First-principles data

Crystal  System  Method  Remark  Result
AlAs  migration of the nickel interstitial, neutral charge state  RPA+ on r²SCAN's orbitals  -  activation energy for 3D migration 0.57 eV
rhombohedral YOF  migration of the sulfur interstitial, 2+ charge state  HSE06 hybrid DFT  In r2SCAN a form with the displaced host atom further from the guest, or the host further rearranged, lies up to 0.6 eV below the lowest compact form; In r2SCAN the search met a form with two or more host atoms on other elements' sites, 2.3 eV under the path's top  Em in the (0 0 1) plane 1.55 eV